Computed values

Calculations on the (112̄0) surface of indium nitride InN (3.5 Å film) with DFT-LDA yield a surface energy σ of 1.40 J/m².
With GGA-PBE, we obtain for the copper zinc selenide CuZnSe₂ (R3m) a density of states N(E) averaged over approximately E_F ± 0.4 eV of 0.479 states/eV per atom.
Calculations on the point defect In_Pb in cotunnite-type PbF₂ (1 in 8) with GGA-PBEsol yield a unit-cell edge length a of 6.403 Å, a length of lattice vector b of 3.826 Å, a unit-cell parameter c of 7.612 Å, an avg. dopant–NN distance (7 neighbors) of 2.414 Å and a relative change in mean atomic volume of -1.065 %.
With GGA-PBEsol, we obtain for the (100) surface of KO₃Cl (Pnma) (13.8 Å film) (remark: doubtful: it includes the strain energy of another functional's geometry) a surface energy σ of 0.09 J/m².
Calculations on the (112̄0) surface of gold gallium telluride AuGaTe₂ (R3m) (8.9 Å film) with MACE-MPA-0 (machine-learned potential) yield a surface energy σ of 0.06 J/m².
With RPBE, we obtain for the (10-10) surface of wurtzite AlN (P63mc) (5.4 Å film) a theoretical min. direct gap of 2.704 eV. In experiments on bulk AlN (hexagonal, P63mc), the band gap is 6.28 eV (0 K).
Calculations on a sheet of CdI2-type FeBr2 (P-3m1) (1 layer) with DFT-LDA yield a magnetic moment of 1.33 μB/atom.
Calculations on the (001) surface of PtNi2 (Immm) (3.9 Å film) with GGA-PBEsol yield a surface energy σ of 2.36 J/m².
Calculations on SnSi₂CGe₂ (P3m1) with PET-MAD-S 1.6 (machine-learned potential) yield an incompressibility of 86 GPa.
Calculations on the (100) surface of zirconium nickel germanide ZrNiGe₂ (Pmn2₁) (3.9 Å film) with vdW-DF-cx (remark: doubtful: it includes the strain energy of another functional's geometry) yield a surface energy σ of 1.53 J/m².
With PW91, we obtain for the (112̄0) surface of In₂NAs (R3m) (7.7 Å film) a surface energy σ of 0.33 J/m².
With GGA-PBE, we obtain for the (010) surface of SnGe₂Te₃ (Cm) (8.6 Å film) a conduction band minimum below the vacuum level of 4.04 eV.
Calculations on the (112̄0) surface of SnPbSTe (R3m) (8.8 Å film) with GGA-PBE yield an ionization energy of 4.55 eV.
Calculations on the point defect Al_Ni in intermetallic CoNiIn₂ (P4/mmm) (25% Al) with GGA-PBE yield a density of states N(E) averaged over approximately E_F ± 0.4 eV of 0.553 states/eV per atom, a spin polarisation in the vicinity of the Fermi level of -24.66 %, a total spin magnetic moment of the cell of 2.436 Bohr magnetons and a maximum local spin moment of 0.728 Bohr magnetons.
With r²SCAN, we obtain for Na4AgCl5 (C2/m) a unit-cell edge length a of 6.825 Å, a length of lattice vector b of 19.68 Å and a unit-cell parameter c of 3.953 Å.
With GGA-PBE, we obtain for ZnAl2O4 spinel (Fd-3m) a unit-cell edge length a of 8.177 Å, a mass density of 4.454 g cm⁻³, a mean distance to the closest neighbouring atom of 1.939 Å and a mean interatomic distance between zinc and its 4 nearest neighbouring atoms of 1.975 Å. In experiments on it, a = 8.086 Å (spinel, X-ray diffraction) and the density is 4.62 g/cm³ (gahnite).
With vdW-DF-cx, we obtain for the (001) surface of GaCsS₂-mC16 (8.3 Å film) a conduction band minimum below the vacuum level of 2.78 eV.
With DFT-LDA, we obtain for a 2D sheet of ordered ZrSe₁.₅Te₀.₅ (Cm) (2 layers) an electron work function of 5.30 eV.
With HSE06@PBE, we obtain for intermetallic BaMg₂Bi₂ (P3̄m1) a theoretical maximum bandgap in the neighbourhood of the Fermi energy of 1.092 eV and a theoretical occupied-unoccupied gap of 1.092 eV.
With MACE-MPA-0+D3(BJ) (machine-learned potential), we obtain for Ga2ScInO6 (R3) a formation energy from the elements of -2.40 eV atom⁻¹.
Calculations on the (11-20) surface of ScAlO3 (R3c) (5.1 Å film) with GGA-PBE yield a surface energy σ of 1.32 J/m².
With GGA-PBE, we obtain for the (100) surface of ordered AgI₀.₅Br₀.₅ (P4/nmm) (4.3 Å film) a surface energy σ of 0.01 J/m².
With GGA-PBEsol, we obtain for the (010) surface of titanium iridium silicide TiIrSi₂ (Pmc2₁) (9.3 Å film) a surface energy σ of 1.84 J/m².
Calculations on the (112̄0) surface of silver indium sulfide AgInS₂ (R3̄m) (3.8 Å film) with GGA-PBE yield an ionization energy of 6.42 eV.
With PBE+rVV10L, we obtain for a 2D sheet of tetragonal SnO (3 layers) a conduction band minimum below the vacuum level of 3.88 eV. When SnO (P4/nmm) is measured, the electron affinity is 3.8 eV (printed film about 4 nm thick, UPS).
Calculations on a sheet of Zn2NCl (R3m) (1 layer) with optB88-vdW (remark: doubtful: it includes the strain energy of another functional's geometry) yield a formation energy from the elements of -0.41 eV atom⁻¹.
With GGA-PBEsol, we obtain for TaNSe (P4/nmm) a density of states N(E) averaged over approximately E_F ± 0.4 eV of 0.109 states/eV per atom, a Voigt–Reuss–Hill shear modulus of 66.30 GPa, a polycrystalline Young's modulus (Hill) of 178.8 GPa, an elastic constant C11 of 275.3 GPa, an elastic constant C12 of 203.8 GPa and an elastic constant C13 of 135.0 GPa.
Calculations on the (010) surface of Pb₃SSe₂ (Immm) (12.1 Å film) with PBE0@PBE yield a theoretical band gap of 2.36 eV.
Calculations on the (110) surface of rock-salt HfC (4.9 Å film) with WC (remark: doubtful: it includes the strain energy of another functional's geometry) yield a surface energy σ of 3.95 J/m². As measured, HfC (phase not stated) has a mean surface energy of 2.13 J/m² (1723 K, multiphase equilibrium).
With GGA-PBEsol, we obtain for Co2Pd (Immm) a density of states N(E) averaged over approximately E_F ± 0.4 eV of 1.085 states/eV per atom, a spin polarisation in the vicinity of the Fermi level of -68.60 % and a maximum local spin moment of 1.780 Bohr magnetons.
With GGA-PBE, we obtain for Na3W5 (R32) a formation energy from the elements of 1.40 eV atom⁻¹.
With GGA-PBEsol, we obtain for Ti2MoWGe4Si4 (C2) an atomic volume of 14.3 Å^3/atom.